DFT results

Crystal	Symmetry	System	Functional	Remark	Formation energy E_f [eV]
tetragonal HfIrRh2	P4/mmm, No. 123	neutral O in an interstitial position (O_{i}), 32-atom cell, from the pure elements	HSE06 hybrid DFT	doubtful: it includes the strain energy of another functional's geometry	-0.24
cubic TaW2Mo	Fm-3m, No. 225	neutral missing Ta atom (v_{Ta}), 32-atom cell, from the pure elements	r2SCAN meta-GGA	-	4.60
tetragonal Ca2La2Ru	P4/mmm, No. 123	neutral missing Ca atom (v_{Ca}) (12-fold site), 30-atom cell, from the pure elements	PET-MAD-S 1.6 (machine-learned potential)	-	0.91
orthorhombic Si2CGe	Pmm2, No. 25	neutral missing Si atom (v_{Si}) (site 5 of 6), 48-atom cell, from the pure elements	HSE06 hybrid DFT	doubtful: it includes the strain energy of another functional's geometry	-0.36
monoclinic Ba2GeO2Te2	P21/m, No. 11	neutral missing Te atom (v_{Te}) (site 1 of 2), 28-atom cell, from the pure elements	r2SCAN+rVV10	-	1.57
tetragonal Y2NiZn7	P-4m2, No. 115	neutral antisite Ni on the Zn sublattice (Ni_{Zn}) (site 5 of 5), 30-atom cell, from the pure elements	AM05	doubtful: it includes the strain energy of another functional's geometry	0.13
orthorhombic CdHg3ZnSe5	Imm2, No. 44	neutral antisite Zn on the Hg sublattice (Zn_{Hg}) (site 1 of 3), 30-atom cell, from the pure elements	DFT (PBEsol)	-	-0.86
monoclinic Cd4SnS3Te2	Cm, No. 8	neutral missing Cd atom (v_{Cd}) (site 4 of 4), 30-atom cell, from the pure elements	DFT-LDA	doubtful: it includes the strain energy of another functional's geometry	0.81
W3MoSe2Te6	P3m1	neutral W interstitial, 36-atom cell, from the pure elements	rev-vdW-DF2	doubtful: the cells may differ in a second way, such as a distortion that only some of them made, so their differences needn't come from the stated change	3.32
tetragonal Ca4MgAg3	P4/mmm, No. 123	neutral antisite Mg on the Ca sublattice (Mg_{Ca}), 32-atom cell, from the pure elements	r2SCAN+SOC	doubtful: it includes the strain energy of another functional's geometry	0.26
orthorhombic ScRh4Ga3	Pmmm, No. 47	neutral antisite Rh on the Ga sublattice (Rh_{Ga}) (next to 4 Ga, 8 Rh and 2 Sc), 32-atom cell, from the pure elements	DFT (PBEsol)	-	1.69
Hf2Ti2SSe7	P3m1	neutral S-on-Se antisite (site 5 of 7), 36-atom cell, from the pure elements	r2SCAN+D3(BJ)	-	-0.53
tetragonal ZrGe5N8	I-4, No. 82	neutral missing N atom (v_{N}) (next to 3 Ge), 28-atom cell, from the pure elements	r2SCAN meta-GGA	-	2.62
monoclinic MgZn3S2Te2	Pm, No. 6	neutral missing Te atom (v_{Te}) (next to 1 Mg and 3 Zn), 32-atom cell, from the pure elements	HSE06 hybrid DFT	doubtful: it includes the strain energy of another functional's geometry	2.66
Ni2AuAgSn4	C2/m	neutral Sn vacancy (next to 1 Ag, 2 Au and 3 Ni), 32-atom cell, from the pure elements	r2SCAN meta-GGA	-	2.02
Ru4Pt3	I4/mmm	neutral Ru vacancy (site 2 of 2), 35-atom cell, Ru-rich	DFT (PBEsol)	-	2.48
rhombohedral Ti2WCo9	R3m, No. 160	neutral antisite Ti on the Co sublattice (Ti_{Co}) (site 2 of 3), 36-atom cell, from the pure elements	HSE06 hybrid DFT	doubtful: it includes the strain energy of another functional's geometry	-0.94
rhombohedral Na2AgTlF6	R3, No. 146	neutral missing Tl atom (v_{Tl}), 40-atom cell, from the pure elements	HSE06 hybrid DFT	-	4.51
tetragonal CaLaSe2	I41/amd, No. 141	neutral antisite La on the Ca sublattice (La_{Ca}), 32-atom cell, from the pure elements	r2SCAN meta-GGA	-	-0.04
hexagonal MgAg6Bi	P-6m2, No. 187	neutral missing Ag atom (v_{Ag}) (site 2 of 2), 24-atom cell, from the pure elements	HSE06 hybrid DFT	doubtful: it includes the strain energy of another functional's geometry	0.45
trigonal K3TiNb2O9	P-3m1, No. 164	neutral missing K atom (v_{K}) (site 2 of 2), 30-atom cell, from the pure elements	rVV10	doubtful: it includes the strain energy of another functional's geometry	4.67
monoclinic Rb2CoI4	P21/m, No. 11	neutral missing I atom (v_{I}) (site 1 of 3), 28-atom cell, from the pure elements	DFT (PBEsol)	-	2.02
ScIn2Al3N6	Cm	neutral Al-on-In antisite (site 1 of 2), 36-atom cell, from the pure elements	r2SCAN meta-GGA	-	-3.05
ZrRuPdGa	I-4m2	neutral Ru-on-Ga antisite, 32-atom cell, from the pure elements	DFT (PBEsol)	-	1.79
tetragonal VNi14Ga	P4/mmm, No. 123	neutral missing Ni atom (Va_{Ni}) (site 5 of 5), 32-atom cell, from the pure elements	r2SCAN+rVV10	doubtful: it includes the strain energy of another functional's geometry	1.77
LaPd6In	P4/mmm	neutral Pd vacancy (next to 4 La and 8 Pd), 32-atom cell, from the pure elements	DFT-LDA	doubtful: it includes the strain energy of another functional's geometry	1.42
Zr8N2O	C2/m	neutral Zr vacancy (3-fold site), 33-atom cell, from the pure elements	BEEF-vdW	doubtful: it includes the strain energy of another functional's geometry	4.06
tetragonal SrAg2GaSn	I4mm, No. 107	neutral antisite Ga on the Ag sublattice (Ga_{Ag}), 25-atom cell, from the pure elements	BEEF-vdW	doubtful: it includes the strain energy of another functional's geometry	-0.31
La3ScO6	R-3	neutral Sc vacancy (site 1 of 2), 40-atom cell, from the pure elements	r2SCAN meta-GGA	-	14.43
triclinic Bi2S3	P-1, No. 2	neutral missing Bi atom (v_{Bi}) (site 3 of 3), 30-atom cell, S-rich	DFT-LDA	doubtful: it includes the strain energy of another functional's geometry	1.87
FeZnSn2O6	R3	neutral Fe vacancy, 40-atom cell, from the pure elements	r2SCAN meta-GGA	doubtful: the reference from which the result counts may be unsound	0.08
orthorhombic Mg2Pt5Au	Pbam, No. 55	neutral missing Pt atom (v_{Pt}) (site 2 of 3), 32-atom cell, from the pure elements	r2SCAN-L	doubtful: it includes the strain energy of another functional's geometry	1.25